Computed values

BiCa$_3$O$_7$Ta (No. 107), external pressure of 2 GPa by vdW-DF-C09 → volume 15.3 Å³ per atom
HfN$_2$W (No. 174), (0001) in-plane biaxial strain of +0.75% by GGA-PBEsol → volume 11.4 Å³ per atom